Simulation summary

Calculations on monoclinic Li₄Pu₃S₈Ti [#12] with r²SCAN yield a formation energy per atom of -1.80 eV/atom.

With r²SCAN with HSE06 band edges, we obtain for a substitutional Al impurity at the Ge site in rhombohedral GeI₆K₂O₁₈ [#148] (at the chemical potentials of the host's decomposition phases) a defect formation energy at mid-gap of -0.72 eV.

With r²SCAN+rVV10, we obtain for triclinic C₂₄H₁₆HgMn₂N₄S₆Sb₂ [#2] a magnitude of the Hg quadrupole coupling constant of 622 MHz and a maximum mercury nuclear quadrupole resonance (NQR) frequency of 312 MHz.

With r²SCAN, we obtain for CsPd2Hg [R-3m] a magnitude of the Pd quadrupole coupling constant of 62.6 MHz, a maximum palladium nuclear quadrupole resonance (NQR) frequency of 18.8 MHz, a main component V_zz of the EFG tensor at Hg of 50.0 ×10²¹ V/m², a η_Q(Hg) of 0.00, a magnitude of the Hg quadrupole coupling constant of 468 MHz and a maximum mercury nuclear quadrupole resonance (NQR) frequency of 234 MHz.

Calculations on TaB(010)/Ta₂C(101̄0) with r²SCAN+rVV10 yield a work of separation of 5.61 J/m^2, a closest atomic contact across the interface of 2.11 Å and a ΔΦ (TaB relative to Ta₂C) of 0.61 eV.

With r²SCAN+SOC, we obtain for holes in InAsTe3 [P21/m] (remark: The undoped crystal's own electrons and holes change the coefficient by 10 μV/K or more up to 10²⁰ per cm³ at 300 K, up to 10²¹ at 600 K and up to 10²¹ at 900 K, and the second set's often at heavier doping and lower temperature too. Those values, of which some even have their sign reversed, hang on the overlap, and on giving electrons and holes the same relaxation time. r2SCAN can close a real gap. HSE06 gives these bands a gap of 0.09 eV) a Seebeck coefficient at 900 K and a carrier concentration of 1e+20 cm⁻³ of -16 μV K⁻¹.

With r²SCAN shifted to the HSE06 gap, we obtain for AgCu2RuF8 [P-1] a direct absorption coefficient at 589 nm of 13 per μm.

Calculations on monoclinic AuLa₂Sn₂ [#12] with r²SCAN yield a main component V_zz of the EFG tensor at Au of 10.7 ×10²¹ V/m², a η_Q(Au) of 0.13, a magnitude of the Au quadrupole coupling constant of 142 MHz and a maximum gold nuclear quadrupole resonance (NQR) frequency of 71.2 MHz.

With r²SCAN+SOC, we obtain for tetragonal CrGe₄Ni₁₅ [#123] a Cr orbital moment for magnetization along the c axis of -0.004 μ_B and a m_orb(Cr) for M ∥ a of 0.004 μ_B.

Calculations on the 193Ir Mössbauer spectrum of CoIrCuSi [F-43m] with r²SCAN yield an Ir quadrupole splitting of 0.13 mm/s, a main component V_zz of the EFG tensor at Ir of 0.85 ×10²¹ V/m² and a η_Q(Ir) of 0.00.

With HSE06+SOC, we obtain for tetragonal BBa₂N₃Sr [#123] a Seebeck coefficient S of the undoped material at 900 K of -318 μV K⁻¹.

With r²SCAN+SOC, we obtain for orthorhombic AlFe₂Y₂ [#71] an Y orbital moment for magnetization along the c axis of -0.006 μ_B, a Fe orbital moment for magnetization along the c axis of 0.051 μ_B, an Al orbital moment for magnetization along the c axis of -0.004 μ_B, a m_orb(Fe) for M ∥ a of 0.050 μ_B and a m_orb(Al) for M ∥ a of -0.002 μ_B.

With r²SCAN, we obtain for N on O's site in rhombohedral LaAlO3 [R-3c] a (4+/3+) transition level above the valence band of 0.05 eV, a (3+/0) transition level above the valence band of 0.42 eV and a (0/−) acceptor level above the valence band of 1.26 eV.

With HSE06 with a spin-orbit shift, we obtain for MoSeS on Bi2Te3 a calculated band gap of Bi₂Te₃ of 0.439 eV and a calculated band gap of MoSeS of 1.938 eV.

With r²SCAN, we obtain for tetragonal AuPt₅ [#123] an elastic stiffness constant C44 of 61.8 GPa.

With r²SCAN shifted to the HSE06 gap, we obtain for orthorhombic Mg₃N₃V [#63] a n at 589 nm of 2.88.

With r²SCAN+SOC, we obtain for trigonal Al₄C₄Hf [#164] (remark: The undoped crystal's own electrons and holes change the coefficient by 10 μV/K or more up to 10²¹ per cm³ at 300 K, up to 10²¹ at 600 K and up to 10²¹ at 900 K, and the second set's often at heavier doping and lower temperature too. Those values, of which some even have their sign reversed, hang on the overlap, and on giving electrons and holes the same relaxation time. r2SCAN can close a real gap) a Seebeck coefficient along a at zero doping and T = 900 K of -2 μV K⁻¹, a S_c (undoped, 300 K) of -1 μV K⁻¹, a S_c (undoped, 600 K) of 26 μV K⁻¹ and a S_c (undoped, 900 K) of 63 μV K⁻¹.

With r²SCAN, we obtain for ZrTiTa2 [F-43m] a Curie temp. of 490 K, a magnetic ordering temperature in the mean-field approximation of 668 K, an asymptotic Curie temperature of 382 K, a spin wave stiffness parameter D_sw of 584 meV Å² and an exchange constant A of 4.4 pJ/m.

Calculations on CsF5 [P63/mmc] with r²SCAN shifted to the HSE06 gap yield a calculated energy difference ΔE (absorption onset minus band gap) of 0.62 eV.

With HSE06, we obtain for Ba(O2)2 [C2/c] a calculated smallest valence-to-conduction band separation at the same k-point of 0.61 eV.

With HSE06, we obtain for a substitutional W impurity at the Ge site in zinc-blende Ge₀.₅Si₀.₅ [#216] a ZPL position for hole capture by a center of charge -1 of 0.78 eV, a Franck–Condon shift for hole capture at charge -1 of 0.12 eV, a ⟨ħω⟩ (h⁺ capture, initial q = -1) of 42 meV, a vertical emission energy for radiative hole capture by the -1 state of 0.66 eV and an emission linewidth at 300 K for hole capture by the -1 charge state of 0.21 eV.

Calculations on cubic IrSb₃ (iridium triantimonide) [#204] (at the r²SCAN equilibrium geometry) with G0W0 from HSE06 yield a calculated smallest valence-to-conduction band separation at the same k-point of 0.62 eV.

Calculations on NiPtCuGa [Pmmm] with r²SCAN yield a main component V_zz of the EFG tensor at Pt of -19.6 ×10²¹ V/m² and a η_Q(Pt) of 0.48.

Calculations on monoclinic ordered AuBSe₀.₅S₁.₅ [#5] with r²SCAN yield a main component V_zz of the EFG tensor at Au of 30.2 ×10²¹ V/m², a η_Q(Au) of 0.11, a magnitude of the Au quadrupole coupling constant of 400 MHz, a maximum gold nuclear quadrupole resonance (NQR) frequency of 200 MHz and a main component V_zz of the EFG tensor at B of -0.29 ×10²¹ V/m².

Calculations on the 193Ir Mössbauer effect in monoclinic Cr₂IrTe₆ [#12] with r²SCAN+rVV10 yield an Ir quadrupole splitting of 0.58 mm/s, a main component V_zz of the EFG tensor at Ir of 3.52 ×10²¹ V/m² and a η_Q(Ir) of 0.64.

With r²SCAN, we obtain for orthorhombic AgO₉P₃ [#20] (temperature: 300 K) a specific-heat-weighted anharmonic phonon linewidth in percent of frequency of 3.4.

Calculations on Fe2Pt9Ga [P4/mmm] with r²SCAN+SOC yield a magnetocrystalline anisotropy energy per unit volume of 0.33 MJ/m³ and an anisotropy energy E_ani of 0.18 meV per magnetic atom.

Calculations on monoclinic AuCs₆F₂H₃ [#12] with r²SCAN+rVV10 yield a main component V_zz of the EFG tensor at Au of 2.39 ×10²¹ V/m², a η_Q(Au) of 0.55, a magnitude of the Au quadrupole coupling constant of 31.6 MHz and a maximum gold nuclear quadrupole resonance (NQR) frequency of 16.6 MHz.

With r²SCAN, we obtain for orthorhombic AuCu₂Hf [#59] a main component V_zz of the EFG tensor at Au of 10.1 ×10²¹ V/m², a η_Q(Au) of 0.44, a magnitude of the Au quadrupole coupling constant of 134 MHz and a maximum gold nuclear quadrupole resonance (NQR) frequency of 69.1 MHz.

With r²SCAN, we obtain for cubic H₆MnNa₃ [#225] a formation energy per atom of -0.20 eV/atom.

With r²SCAN, we obtain for orthorhombic Mg₂NiPt [#65] a main component V_zz of the EFG tensor at Pt of 12.9 ×10²¹ V/m² and a η_Q(Pt) of 0.21.

Calculations on a substitutional Pd impurity at the Ti site in melt-quenched amorphous Ti–O (33.3 at.% Ti and 66.7 at.% O) (⟨…⟩ over sites) with r²SCAN (remark: the same calculation in HSE06 failed its lab check; a learned potential made the glass) yield a (2−/4−) transition level above the valence band of 2.75 eV.